DFT results

r2SCAN+rVV10 gives KNaZn2H2Te2 in P21/m, monoclinic a volume of 24.2 Å³/atom. DFT-r2SCAN predicts that AlGeO2(AsO4) in P1 has a bulk modulus of 37 GPa. DFT-r2SCAN gives H at an interstitial site in half-Heusler TiPtGe (remark: in a cell of 12 atoms, may include the filling of a band) a binding energy of one added H atom of -1.72 eV. the study of doping limits (r2SCAN, against HSE06's band edges) predicts that Sc2S3 (scandium sesquisulfide) in Fddd, orthorhombic has a p-type doping limit above the valence-band top of 0.67 eV, a n-type doping limit below the conduction-band bottom of -0.73 eV and a lower doping limit of -0.73 eV. DFT-r2SCAN predicts that full-Heusler Co2TaSi has a density of 10.87 g/cm³, an energy above competing phases of 154 meV/atom, a cohesive energy of 5.85 eV/atom and a states at Fermi level of 0.25 per eV per atom. r2SCANh gives Sr2AgAsI2 in P63/mmc, hexagonal a formation energy of -1.46 eV/atom. DFT-r2SCAN predicts that Ru14B9 in P-6, hexagonal has a volume of 10.9 Å³/atom. r2SCAN+rVV10 gives Cd2InAsTe2 in Pmn21, orthorhombic a formation energy of -0.44 eV/atom. DFT-r2SCAN gives GdBiO3 in Ama2 a formation energy of -2.48 eV/atom. r2SCAN+rVV10 predicts that Ba6RuSn2 in Fm-3m, cubic has a volume of 39.0 Å³/atom. r2SCAN+rVV10 predicts that BiAsO5 in Cc, monoclinic has a formation energy of -0.95 eV/atom. r2SCAN+rVV10 gives TiFeSi in P-62m a density of 5.58 g/cm³, an energy above competing phases of -24 meV/atom, a cohesive energy of 5.55 eV/atom and a states at Fermi level of 0.44 per eV per atom. When TiFeSi (ordered Fe2P-type superstructure, orthorhombic, Ima2) is measured, the density is 5.51 g/cm³ (X-ray density). LAK gives tetragonal thallium indium diselenide a formation energy of -0.73 eV/atom. DFT-r2SCAN gives Ca3Pt4Ge13 in Pm-3n a formation energy of -0.40 eV/atom. DFT-HSE06 predicts that Ba3V2O8 (barium orthovanadate) in R-3m, rhombohedral has a calculated band gap of 5.49 eV. As measured, it has an optical gap of 4.0 eV (rhombohedral, fundamental absorption boundary, optical absorption). DFT-r2SCAN gives the (01-12) TiGeO4 surface in P3121, trigonal a surface energy of 0.75 J/m2.